Computed values

| compound | symmetry | case | theory | result |
|---|---|---|---|---|
| cubic LaMgCo4 | F-43m, #216 | (110) surface plane | r2SCAN | work function 3.18 eV |
| monoclinic GaCrO4 | C2/m, #12 | - | r2SCAN | bulk modulus 63 GPa |